Calculated properties

Crystal & Case & Method & Remark & Bader charge of the attacked Zr [e] & Bader charge of the leaving O [e] & Bader charge of the molecule's N [e] & Bader charge of the transferred H [e] \\
\hline
Zr$_2$Al$_2$O$_7$ with an amorphous structure & reaction Zr-O + NH3 → Zr-NH2 + H-O of one molecule with one Zr-O bond, at one 2.02 Å bond picked as typical, with the attacked Zr bonded to 7 O, and the leaving O to 1 Al and 2 Zr at angles of 106° and 121° to the bond, in the product & r2SCAN+rVV10 & a learned potential made the glass; other bonds change too; the attacked bond doesn't fully break & 2.66 & -1.42 & -1.47 & 0.64 \\